Compound  Symmetry  System  Functional  Remark  Result
Na3Fe2S4  Pnma  -  r2SCAN  -  1D u_rms(Na) at 0 K 0.077 Å; 1D u_rms(Fe) at 0 K 0.047 Å; 1D u_rms(S) at 0 K 0.058 Å
orthorhombic Ba2In2O5  -  -  r2SCAN  -  mean α_L (1000 K) 11.3 ppm/°C
LiEuH3  Pm-3m  -  r2SCAN  -  centroid of the Li-projected phonon DOS 416 cm⁻¹; centroid of the Eu-projected phonon DOS 84 cm⁻¹; centroid of the H-projected phonon DOS 827 cm⁻¹
Ba2BiF8  Imm2  -  HSE06  -  electronic part of the relative permittivity (ε_el) 2.88; index of refraction 1.70; double refraction 0.118; optical reflectivity at photon energies below E_g 0.067; electronic polarisability 15.5 Å³ per formula unit
Cu3PO4  P-3m1  p-type conduction  r2SCAN+SOC  The undoped crystal's own electrons and holes change the coefficient by 10 μV/K or more up to 10¹⁹ per cm³ at 600 K and up to 10²⁰ at 900 K, and the second set's often at heavier doping and lower temperature too. Those values, of which some even have their sign reversed, hang on the gap, and on giving electrons and holes the same relaxation time. r2SCAN usually makes a gap too narrow. HSE06 gives these bands a gap of 1.96 eV  highest power factor normalised by the relaxation time at room temperature 23 ×10¹⁰ W/(m K² s); highest power factor normalised by the relaxation time at 600 K 28 ×10¹⁰ W/(m K² s); highest power factor normalised by the relaxation time at 900 K 26 ×10¹⁰ W/(m K² s)
SiTe2  P21/c  at 300 K  r2SCAN+rVV10  -  lattice thermal conductivity (k_L) 1.4 W/mK; κ_L (isotopically pure) 1.4 W/mK; lattice thermal conductivity at a crystallite size of 100 nm 1.1 W/mK; thermal diffusivity α (lattice only) 1.2 mm²/s; volumetric heat capacity at constant volume 1.13 MJ/(m³ K); heat-capacity-weighted relative anharmonic linewidth (% of phonon frequency) 0.96
CrP2  C2/m  p-type conduction  HSE06+SOC  -  thermopower at 900 K for a doping level of 1e+18 cm⁻³ 28 μV/K; thermopower at 900 K for a doping level of 1e+19 cm⁻³ 28 μV/K; thermopower at 900 K for a doping level of 1e+20 cm⁻³ 29 μV/K; thermopower at 900 K for a doping level of 1e+21 cm⁻³ 30 μV/K
Ag2Se  Pnma  -  r2SCAN  -  centroid of the Ag-projected phonon DOS 78 cm⁻¹; centroid of the Se-projected phonon DOS 113 cm⁻¹
CaLaPtZn  Amm2  -  PBEsol+SOC  -  plasma energy ħω_p along a 3.2 eV; plasma frequency along the b axis 2.9 eV; c-axis plasma frequency 2.9 eV
PtGeSe4  C2/m  p-type conduction  HSE06+SOC  -  highest power factor normalised by the relaxation time at room temperature 5.0 ×10¹⁰ W/(m K² s); highest power factor normalised by the relaxation time at 600 K 13 ×10¹⁰ W/(m K² s); highest power factor normalised by the relaxation time at 900 K 23 ×10¹⁰ W/(m K² s)
CaLu2O4  Cmcm  conduction electrons  r2SCAN+SOC  -  thermopower at 600 K for a doping level of 1e+18 cm⁻³ -555 μV/K; thermopower at 600 K for a doping level of 1e+19 cm⁻³ -358 μV/K; thermopower at 600 K for a doping level of 1e+20 cm⁻³ -172 μV/K; thermopower at 600 K for a doping level of 1e+21 cm⁻³ -48 μV/K
SrLaCuTe2S  Cmcm  -  r2SCAN+rVV10  -  1D u_rms(Sr) at 298 K 0.113 Å; 1D u_rms(La) at 298 K 0.092 Å; 1D u_rms(Cu) at 298 K 0.203 Å; 1D u_rms(Te) at 298 K 0.097 Å; 1D u_rms(S) at 298 K 0.097 Å
Ca3SbAs  Pmmn  -  r2SCAN+rVV10  -  V/N 29.6 Å^3/atom
Gd2S3  Pnma  at 300 K  r2SCAN  -  median phonon mean free path for heat conduction 23 nm; median group velocity of heat-carrying phonons 2.3 km/s; median τ_ph (heat carriers) 9.0 ps
YbHCl  P4/nmm  -  r2SCAN  -  ε_s 10.6
Sr2PtIrO6  C2/m  -  r2SCAN  without LO-TO splitting  maximum zone-center phonon frequency (no LO-TO splitting) 713 cm⁻¹